Simulation summary

At the r2SCAN meta-GGA level, the (10-10) surface of Zr3NiCu2Al3 (space group P-62m) (11.2 Å film) shows an average nearest-neighbor distance ⟨d$_{NN}$⟩ of 2.521 Å, a geometric slab thickness excluding atomic radii of 9.863 Å and a min. internuclear distance of 2.467 Å.
According to DFT (PBEsol), a (001) film of Mg4PdBi (about 10 Å thick (on the ordered crystal's own axes), with Zn for the outermost Mg) has an average nearest-neighbor distance ⟨d$_{NN}$⟩ of 2.692 Å, a distance between the outermost atomic planes of 8.316 Å and a separation between a replacement atom and the closest atom in the rest of the thin film of 2.621 Å.
At the HSE06 hybrid DFT level, a (100)-oriented surface of ordered In$_{0.2}$Al$_{0.8}$N (space group I$\bar{4}$) (14.2 Å film) shows an average nearest-neighbor distance ⟨d$_{NN}$⟩ of 1.885 Å, a geometric slab thickness excluding atomic radii of 13.63 Å and a min. internuclear distance of 1.813 Å.
According to r2SCAN meta-GGA, a (010)-oriented surface of Co$_5$PdNi$_6$ (space group Cmmm) (10.4 Å film) has an average nearest-neighbor distance ⟨d$_{NN}$⟩ of 2.442 Å, a geometric slab thickness excluding atomic radii of 8.965 Å and a min. internuclear distance of 2.336 Å.
According to r2SCAN meta-GGA, a (10$\bar{1}$0)-oriented surface of Mg$_3$Pd$_2$Ag$_3$ (space group P$\bar{6}$2m) (12.6 Å film) has an average nearest-neighbor distance ⟨d$_{NN}$⟩ of 2.725 Å, a geometric slab thickness excluding atomic radii of 10.98 Å and a min. internuclear distance of 2.634 Å.
At the HSE06 hybrid DFT level, the (100) surface of Cs2MgCl4 (space group I4/mmm) (5.1 Å film) shows an average nearest-neighbor distance ⟨d$_{NN}$⟩ of 2.721 Å, a geometric slab thickness excluding atomic radii of 3.964 Å and a min. internuclear distance of 2.407 Å.
According to DFT (PBEsol), a film, in (100) orientation, of Sr$_2$NiO$_3$Cl (about 8 Å thick, with Co for the outermost Ni) has an average nearest-neighbor distance ⟨d$_{NN}$⟩ of 2.199 Å, a distance between the outermost atomic planes of 6.513 Å and a separation between a replacement atom and the closest atom in the rest of the thin film of 1.780 Å.
At the r2SCAN meta-GGA level, a (100)-oriented surface of Ta$_4$Rh$_5$ (space group I4/mmm) (16.8 Å film) shows an average nearest-neighbor distance ⟨d$_{NN}$⟩ of 2.615 Å, a geometric slab thickness excluding atomic radii of 15.72 Å and a min. internuclear distance of 2.512 Å.
At the DFT (PBEsol) level, a film, in (100) orientation, of BaMnN$_3$ (about 8 Å thick (on the ordered crystal's own axes), with Re for the outermost Mn) shows an average nearest-neighbor distance ⟨d$_{NN}$⟩ of 1.765 Å, a distance between the outermost atomic planes of 7.657 Å and a separation between a replacement atom and the closest atom in the rest of the thin film of 1.803 Å.
According to r2SCAN meta-GGA, the (10-10) surface of PtAg5 (space group P-62m) (8.5 Å film) has an average nearest-neighbor distance ⟨d$_{NN}$⟩ of 2.784 Å, a geometric slab thickness excluding atomic radii of 7.022 Å and a min. internuclear distance of 2.781 Å.
At the DFT (PBEsol) level, the (101) surface of Au2ZnAt4 (space group I-42m) (5.7 Å film) shows an average nearest-neighbor distance ⟨d$_{NN}$⟩ of 2.656 Å, a geometric slab thickness excluding atomic radii of 4.770 Å and a min. internuclear distance of 2.642 Å.
At the r2SCAN meta-GGA level, the (110) surface of Hf3ZrFe4 (space group P4/mmm) (8.8 Å film) shows an average nearest-neighbor distance ⟨d$_{NN}$⟩ of 2.691 Å, a geometric slab thickness excluding atomic radii of 6.990 Å and a min. internuclear distance of 2.680 Å.
At the HSE06+D3 level, a two-dimensional crystal of Zr$_2$Sn$_3$Se$_{10}$ (space group C2/m) (1 layer) shows an average nearest-neighbor distance ⟨d$_{NN}$⟩ of 2.669 Å, a distance between the outermost atomic planes of 3.330 Å, a unit-cell parameter a of 3.794 Å and a cell parameter along the b axis of 33.06 Å.
At the r2SCAN meta-GGA level, a (11$\bar{2}$0)-oriented surface of ordered ScP$_{0.5}$As$_{0.5}$ (space group R$\bar{3}$m) (7.5 Å film) shows an average nearest-neighbor distance ⟨d$_{NN}$⟩ of 2.584 Å, a geometric slab thickness excluding atomic radii of 6.033 Å and a min. internuclear distance of 2.532 Å.
At the r2SCAN meta-GGA level, the (100) surface of LaRh2SbAs (space group P4/nmm) (6.6 Å film) shows an average nearest-neighbor distance ⟨d$_{NN}$⟩ of 2.616 Å, a geometric slab thickness excluding atomic radii of 4.873 Å and a min. internuclear distance of 2.349 Å.
At the r2SCAN meta-GGA level, a (010)-oriented surface of Hg$_3$STe$_2$ (space group Imm2) (13.4 Å film) shows an average nearest-neighbor distance ⟨d$_{NN}$⟩ of 2.646 Å, a geometric slab thickness excluding atomic radii of 11.68 Å and a min. internuclear distance of 2.507 Å.
According to HSE06 hybrid DFT, a (100)-oriented surface of SrGeV$_2$O$_8$ (space group C2/m) (8.4 Å film) has an average nearest-neighbor distance ⟨d$_{NN}$⟩ of 1.740 Å, a geometric slab thickness excluding atomic radii of 7.663 Å and a min. internuclear distance of 1.597 Å.
According to r2SCAN meta-GGA, a (100)-oriented surface of Ti$_2$NbAl$_5$ (space group I4/mmm) (9.8 Å film) has an average nearest-neighbor distance ⟨d$_{NN}$⟩ of 2.744 Å, a geometric slab thickness excluding atomic radii of 7.987 Å and a min. internuclear distance of 2.670 Å.
At the HSE06 hybrid DFT level, a (001)-oriented surface of CsAuSe$_3$ (space group C2/c) (10.6 Å film) shows an average nearest-neighbor distance ⟨d$_{NN}$⟩ of 2.628 Å, a geometric slab thickness excluding atomic radii of 10.12 Å and a min. internuclear distance of 2.357 Å.
At the r2SCAN meta-GGA level, a (010)-oriented surface of PtPd$_5$Cu$_6$ (space group Cmmm) (18.9 Å film) shows an average nearest-neighbor distance ⟨d$_{NN}$⟩ of 2.571 Å, a geometric slab thickness excluding atomic radii of 16.85 Å and a min. internuclear distance of 2.559 Å.
According to DFT (PBEsol), a film, in (001) orientation, of TiSe$_2$ (titanium(IV) selenide) (about 8 Å thick, with S for the outermost Se) has an average nearest-neighbor distance ⟨d$_{NN}$⟩ of 2.354 Å, a distance between the outermost atomic planes of 5.063 Å and a separation between a replacement atom and the closest atom in the rest of the thin film of 2.307 Å.
At the r2SCAN meta-GGA level, a (100)-oriented surface of BaRhGe$_3$ (space group I4mm) (6.8 Å film) shows an average nearest-neighbor distance ⟨d$_{NN}$⟩ of 2.660 Å, a geometric slab thickness excluding atomic radii of 4.774 Å and a min. internuclear distance of 2.408 Å.
At the HSE06 hybrid DFT level, a (010)-oriented surface of ordered Mg$_{0.25}$Cd$_{0.75}$S$_{0.75}$Se$_{0.25}$ (space group Cm) (10.3 Å film) shows an average nearest-neighbor distance ⟨d$_{NN}$⟩ of 2.480 Å, a geometric slab thickness excluding atomic radii of 8.951 Å and a min. internuclear distance of 2.377 Å.
According to HSE06 hybrid DFT, the (010) surface of Ca2ScOsO6 (space group P21/c) (5.6 Å film) (remark: not the ground state) has an average nearest-neighbor distance ⟨d$_{NN}$⟩ of 1.972 Å, a geometric slab thickness excluding atomic radii of 4.833 Å and a min. internuclear distance of 1.844 Å.
At the r2SCAN meta-GGA level, a (110)-oriented surface of Zr$_8$N$_2$O$_3$ (space group C2/m) (16.4 Å film) shows an average nearest-neighbor distance ⟨d$_{NN}$⟩ of 2.227 Å, a geometric slab thickness excluding atomic radii of 14.82 Å and a min. internuclear distance of 2.173 Å.
At the r2SCAN meta-GGA level, the (100) surface of La3Al2Sn2 (space group Immm) (4.4 Å film) shows an average nearest-neighbor distance ⟨d$_{NN}$⟩ of 2.916 Å, a geometric slab thickness excluding atomic radii of 2.935 Å and a min. internuclear distance of 2.591 Å.
According to DFT (PBEsol), the (11-20) surface of CePdSb (space group P63/mmc) (4.6 Å film) has an average nearest-neighbor distance ⟨d$_{NN}$⟩ of 2.744 Å, a geometric slab thickness excluding atomic radii of 2.927 Å and a min. internuclear distance of 2.700 Å.
At the r2SCAN meta-GGA level, a (100)-oriented surface of NbPd$_2$ (space group I4/mmm) (6.7 Å film) shows an average nearest-neighbor distance ⟨d$_{NN}$⟩ of 2.631 Å, a geometric slab thickness excluding atomic radii of 4.979 Å and a min. internuclear distance of 2.602 Å.
At the r2SCAN meta-GGA level, a (11$\bar{2}$0)-oriented surface of Mg$_6$Pd$_2$Zn (space group P$\bar{3}$m1) (4.6 Å film) shows an average nearest-neighbor distance ⟨d$_{NN}$⟩ of 2.699 Å, a geometric slab thickness excluding atomic radii of 3.098 Å and a min. internuclear distance of 2.623 Å.
At the DFT (PBEsol) level, a (001)-oriented surface of Fe (elemental iron) (space group Fm$\bar{3}$m) (3.4 Å film) shows an average nearest-neighbor distance ⟨d$_{NN}$⟩ of 2.422 Å, a geometric slab thickness excluding atomic radii of 1.881 Å and a min. internuclear distance of 2.422 Å.
According to r2SCAN meta-GGA, a (001)-oriented surface of YBiO$_4$ (space group P2/c) (5.4 Å film) has an average nearest-neighbor distance ⟨d$_{NN}$⟩ of 2.047 Å, a geometric slab thickness excluding atomic radii of 4.743 Å and a min. internuclear distance of 1.995 Å.
At the DFT (PBEsol) level, a (10-10) film of ScPtSn (about 8 Å thick, with Cu for the outermost Pt) shows an average nearest-neighbor distance ⟨d$_{NN}$⟩ of 2.668 Å, a distance between the outermost atomic planes of 6.679 Å and a separation between a replacement atom and the closest atom in the rest of the thin film of 2.534 Å.